- SbI3Cl8 (P-1): r2SCAN+D4 net moment 0.00 μB/atom
- Ta2Co2NiGe (Cmcm): r2SCAN net moment 0.00 μB/atom
- Na3TlBr3Cl (Pm-3m): r2SCAN+rVV10 net moment 0.00 μB/atom
- (NO2F)2(ClF) (Pm): r2SCAN net moment 0.00 μB/atom